First-principles data

Compound & Symmetry & System & Theory & Remark & Result \\
\hline
fcc Ir & Fm-3m & Ir-vacancy-assisted migration of Ir-site Mo, path: the lowest for long-range travel & r2SCAN meta-GGA & a rival form or path lies close; the same calculation in PBEsol missed its lab check & migration volume (positive if pressure raises the barrier) 3.3 Å3; strain derivative of the migration barrier for biaxial strain in the (111) plane (tensile positive), minimum over orientations -116 meV/%; rate of change of the diffusion barrier with equibiaxial tensile strain in the (111) plane, highest value over orientations -114 meV/%; lowest (signed) strain coefficient of the migration energy among orientations, under uniaxial tension along [100] -167 meV/%; maximum strain derivative of the migration barrier over orientations, uniaxial stress along [100] (tensile strain positive) 33 meV/% \\
cubic diamond (C) & - & C-vacancy-assisted migration of C-site Sn, path: the lowest for long-range travel, charge -2 & HSE06 hybrid DFT & depends on the cell's size; the same calculation in r2SCAN missed its lab check & migration volume (positive if pressure raises the barrier) 5.7 Å3; strain derivative of the migration barrier for biaxial strain in the (001) plane (tensile positive), minimum over orientations -501 meV/%; rate of change of the diffusion barrier with equibiaxial tensile strain in the (001) plane, highest value over orientations 115 meV/%; lowest (signed) strain coefficient of the migration energy among orientations, under uniaxial tension along [110] -248 meV/%; maximum strain derivative of the migration barrier over orientations, uniaxial stress along [110] (tensile strain positive) 352 meV/% \\
HfO2 & Pca21 & O-vacancy-assisted migration of O-site F, path: the lowest for long-range travel along one line, charge +3 & HSE06 hybrid DFT & the pair may not be bound; a rival form or path lies close; not checked against measurements & migration volume (positive if pressure raises the barrier) 1.2 Å3; strain derivative of the migration barrier for biaxial strain in the (001) plane (tensile positive) -14 meV/%; strain coefficient of the migration energy under uniaxial tension along [100] 20 meV/% \\
InGaZnO4 & P2/m & Ge diffusing interstitially, with its cations ordered, path: the lowest for long-range travel along one line, charge +2 & DFT (PBEsol) & a rival form or path lies close; not checked against measurements & migration volume (positive if pressure raises the barrier) 1.2 Å3; strain derivative of the migration barrier for biaxial strain in the (001) plane (tensile positive) -63 meV/%; strain coefficient of the migration energy under uniaxial tension along [100] -29 meV/% \\
rock-salt TiN & Fm-3m & W migration by the vacancy mechanism, path: the lowest for long-range travel, on Ti's site, paired with a vacancy of Ti & RPBE & a rival form or path lies close; not checked against measurements & migration volume (positive if pressure raises the barrier) 8.8 Å3; strain derivative of the migration barrier for biaxial strain in the (001) plane (tensile positive), minimum over orientations -358 meV/%; rate of change of the diffusion barrier with equibiaxial tensile strain in the (001) plane, highest value over orientations -153 meV/%; lowest (signed) strain coefficient of the migration energy among orientations, under uniaxial tension along [100] -146 meV/%; maximum strain derivative of the migration barrier over orientations, uniaxial stress along [100] (tensile strain positive) 21 meV/% \\
rock-salt MgO & - & Mg-vacancy-assisted migration of Mg-site In, path: the lowest for long-range travel, charge -1 & r2SCAN meta-GGA & a rival form or path lies close; not checked against measurements & migration volume (positive if pressure raises the barrier) 2.7 Å3; strain derivative of the migration barrier for biaxial strain in the (001) plane (tensile positive), minimum over orientations -115 meV/%; rate of change of the diffusion barrier with equibiaxial tensile strain in the (001) plane, highest value over orientations -1 meV/%; lowest (signed) strain coefficient of the migration energy among orientations, under uniaxial tension along [110] -168 meV/%; maximum strain derivative of the migration barrier over orientations, uniaxial stress along [110] (tensile strain positive) 59 meV/% \\
fcc Pt & - & O diffusing interstitially, path: the lowest for long-range travel & DFT (PBEsol) & this method missed its lab check & migration volume (positive if pressure raises the barrier) 0.7 Å3; strain derivative of the migration barrier for biaxial strain in the (111) plane (tensile positive), minimum over orientations -16 meV/%; rate of change of the diffusion barrier with equibiaxial tensile strain in the (111) plane, highest value over orientations -4 meV/%; lowest (signed) strain coefficient of the migration energy among orientations, under uniaxial tension along [100] -31 meV/%; maximum strain derivative of the migration barrier over orientations, uniaxial stress along [100] (tensile strain positive) 55 meV/% \\
zinc-blende GaAs & F-43m & Zn migration by the interstitial mechanism, path: the lowest for long-range travel, charge +2 & DFT (PBEsol) & the same calculation in r2SCAN missed its lab check & migration volume (positive if pressure raises the barrier) 0.5 Å3; strain derivative of the migration barrier for biaxial strain in the (001) plane (tensile positive) -3 meV/%; lowest (signed) strain coefficient of the migration energy among orientations, under uniaxial tension along [110] -6 meV/%; maximum strain derivative of the migration barrier over orientations, uniaxial stress along [110] (tensile strain positive) 3 meV/% \\
theta-TaN & P-6m2 & C migration by the interstitial mechanism, path: the lowest for long-range travel & r2SCAN meta-GGA & a rival form or path lies close; not checked against measurements & migration volume (positive if pressure raises the barrier) -1.1 Å3; strain derivative of the migration barrier for biaxial strain in the (001) plane (tensile positive) -156 meV/%; lowest (signed) strain coefficient of the migration energy among orientations, under uniaxial tension along [100] -126 meV/%; maximum strain derivative of the migration barrier over orientations, uniaxial stress along [100] (tensile strain positive) -20 meV/% \\
diamond cubic Si & Fd-3m & Ar diffusing interstitially, path: the lowest for long-range travel, charge 0 & r2SCAN meta-GGA & a rival form or path lies close; this method missed its lab check & migration volume (positive if pressure raises the barrier) -0.4 Å3; strain derivative of the migration barrier for biaxial strain in the (001) plane (tensile positive) 3 meV/%; lowest (signed) strain coefficient of the migration energy among orientations, under uniaxial tension along [110] -77 meV/%; maximum strain derivative of the migration barrier over orientations, uniaxial stress along [110] (tensile strain positive) 79 meV/% \\
ordered Hf0.5Zr0.5O2 & Pc & Ar diffusing interstitially, an ordered alloy, path: the lowest for long-range travel along one line, charge 0 & HSE06 hybrid DFT & depends on the cell's size; a rival form or path lies close; not checked against measurements & migration volume (positive if pressure raises the barrier) 0.6 Å3; strain derivative of the migration barrier for biaxial strain in the (001) plane (tensile positive) 91 meV/%; strain coefficient of the migration energy under uniaxial tension along [100] 65 meV/% \\
4H-SiC & - & Mo diffusing interstitially, path: the lowest for long-range travel within one plane, charge +1 & DFT (PBEsol) & a rival form or path lies close; not checked against measurements & migration volume (positive if pressure raises the barrier) 4.5 Å3 \\
hexagonal La2O3 & - & In diffusing interstitially, path: the lowest for long-range travel within one plane, charge +1 & DFT (PBEsol) & a rival form or path lies close; not checked against measurements & migration volume (positive if pressure raises the barrier) 21.4 Å3; strain derivative of the migration barrier for biaxial strain in the (001) plane (tensile positive) 224 meV/%; lowest (signed) strain coefficient of the migration energy among orientations, under uniaxial tension along [100] 2 meV/%; maximum strain derivative of the migration barrier over orientations, uniaxial stress along [100] (tensile strain positive) 129 meV/% \\
alpha-Al2O3 & - & Al-vacancy-assisted migration of Al-site Ga, path: the lowest for long-range travel, charge -3 & HSE06 hybrid DFT & a rival form or path lies close; not checked against measurements & migration volume (positive if pressure raises the barrier) 5.3 Å3; strain derivative of the migration barrier for biaxial strain in the (001) plane (tensile positive) -28 meV/%; lowest (signed) strain coefficient of the migration energy among orientations, under uniaxial tension along [100] -41 meV/%; maximum strain derivative of the migration barrier over orientations, uniaxial stress along [100] (tensile strain positive) 42 meV/% \\
anatase TiO2 & I41/amd & H migration by the interstitial mechanism, path: the lowest for long-range travel within one plane, charge +1 & DFT (PBEsol) & a rival form or path lies close; not checked against measurements & migration volume (positive if pressure raises the barrier) 0.6 Å3; strain derivative of the migration barrier for biaxial strain in the (001) plane (tensile positive) -36 meV/%; lowest (signed) strain coefficient of the migration energy among orientations, under uniaxial tension along [100] -32 meV/%; maximum strain derivative of the migration barrier over orientations, uniaxial stress along [100] (tensile strain positive) 2 meV/% \\
wurtzite BeO & - & C diffusing interstitially, path: the lowest for long-range travel, charge -2 & DFT (PBEsol) & a rival form or path lies close; not checked against measurements & migration volume (positive if pressure raises the barrier) 0.9 Å3; strain derivative of the migration barrier for biaxial strain in the (001) plane (tensile positive) 27 meV/%; lowest (signed) strain coefficient of the migration energy among orientations, under uniaxial tension along [100] -66 meV/%; maximum strain derivative of the migration barrier over orientations, uniaxial stress along [100] (tensile strain positive) 124 meV/% \\
rutile GeO2 & P42/mnm & Ru migration by the interstitial mechanism, path: the lowest for long-range travel along one line, charge +2 & DFT (PBEsol) & a rival form or path lies close; not checked against measurements & migration volume (positive if pressure raises the barrier) 4.8 Å3; strain derivative of the migration barrier for biaxial strain in the (001) plane (tensile positive) -5 meV/%; lowest (signed) strain coefficient of the migration energy among orientations, under uniaxial tension along [100] -63 meV/%; maximum strain derivative of the migration barrier over orientations, uniaxial stress along [100] (tensile strain positive) 60 meV/% \\
baddeleyite (ZrO2) & - & Mg diffusing interstitially, path: the lowest for long-range travel, charge +2 & r2SCAN meta-GGA & a rival form or path lies close; not checked against measurements & migration volume (positive if pressure raises the barrier) 8.2 Å3; strain derivative of the migration barrier for biaxial strain in the (001) plane (tensile positive) -82 meV/%; strain coefficient of the migration energy under uniaxial tension along [100] -38 meV/% \\
cubic Sc2O3 & Ia-3 & O-vacancy-assisted migration of O-site Cl, path: the lowest for long-range travel, charge +3 & HSE06 hybrid DFT & a rival form or path lies close; not checked against measurements & migration volume (positive if pressure raises the barrier) 3.9 Å3; strain derivative of the migration barrier for biaxial strain in the (001) plane (tensile positive), minimum over orientations -184 meV/%; rate of change of the diffusion barrier with equibiaxial tensile strain in the (001) plane, highest value over orientations 35 meV/%; lowest (signed) strain coefficient of the migration energy among orientations, under uniaxial tension along [110] -179 meV/%; maximum strain derivative of the migration barrier over orientations, uniaxial stress along [110] (tensile strain positive) 39 meV/% \\
fcc Al & - & Al-vacancy-assisted migration of Al-site Pt, path: the lowest for long-range travel & RPBE & the same calculation in PBEsol missed its lab check & migration volume (positive if pressure raises the barrier) 9.2 Å3; strain derivative of the migration barrier for biaxial strain in the (111) plane (tensile positive), minimum over orientations -58 meV/%; rate of change of the diffusion barrier with equibiaxial tensile strain in the (111) plane, highest value over orientations -36 meV/%; lowest (signed) strain coefficient of the migration energy among orientations, under uniaxial tension along [100] -32 meV/%; maximum strain derivative of the migration barrier over orientations, uniaxial stress along [100] (tensile strain positive) -3 meV/% \\
zinc-blende SiGe & F-43m & B migration by the interstitial mechanism, an ordered alloy, path: the lowest for long-range travel, charge +1 & HSE06 hybrid DFT & a rival form or path lies close; not checked against measurements & migration volume (positive if pressure raises the barrier) -5.0 Å3; strain derivative of the migration barrier for biaxial strain in the (001) plane (tensile positive), minimum over orientations -4 meV/%; rate of change of the diffusion barrier with equibiaxial tensile strain in the (001) plane, highest value over orientations 110 meV/%; lowest (signed) strain coefficient of the migration energy among orientations, under uniaxial tension along [110] -72 meV/%; maximum strain derivative of the migration barrier over orientations, uniaxial stress along [110] (tensile strain positive) 83 meV/% \\
Nb & Im-3m & Ge migration by the vacancy mechanism, path: the lowest for long-range travel, on Nb's site, paired with a vacancy of Nb & RPBE & an unconfirmed saddle; the same calculation in PBEsol missed its lab check & migration volume (positive if pressure raises the barrier) 2.4 Å3; strain derivative of the migration barrier for biaxial strain in the (110) plane (tensile positive), minimum over orientations -29 meV/%; rate of change of the diffusion barrier with equibiaxial tensile strain in the (110) plane, highest value over orientations 4 meV/%; strain coefficient of the migration energy under uniaxial tension along [100] -7 meV/% \\
beta-Ga2O3 & - & Pt diffusing interstitially, path: the lowest for long-range travel along one line, charge +2 & r2SCAN meta-GGA & a rival form or path lies close; not checked against measurements & migration volume (positive if pressure raises the barrier) 0.3 Å3; strain derivative of the migration barrier for biaxial strain in the (001) plane (tensile positive) -38 meV/%; strain coefficient of the migration energy under uniaxial tension along [100] 41 meV/% \\
C54 TiSi2 & - & Ti-vacancy-assisted migration of Ti-site vanadium, path: the lowest for long-range travel along one line & RPBE & a rival form or path lies close; not checked against measurements & migration volume (positive if pressure raises the barrier) 11.5 Å3; strain derivative of the migration barrier for biaxial strain in the (001) plane (tensile positive) -158 meV/%; strain coefficient of the migration energy under uniaxial tension along [100] -69 meV/% \\